Computed values

Q: What does GGA-PBE give for the (110) surface of LiZnN [F-43m] (8.7 Å film)?
A: The surface energy is 1.02 J/m².

Q: What does SevenNet-l3i5 (machine-learned potential) give for the (100) surface of Ti3MoN2 [Imm2] (6.2 Å film)?
A: The surface energy is 1.72 J/m².

Task: estimate the GGA-PBEsol result for the (001) surface of NaSb [P21/c] (16.7 Å film) (remark: doubtful: it includes the strain energy of another functional's geometry).
Answer: surface energy 0.27 J/m²

Q: What does LDA give for the (010) facet of InGaAl₂N₄ [Cm] (8.1 Å film) (remark: doubtful: it includes the strain energy of another functional's geometry)?
A: The surface energy is 1.96 J/m².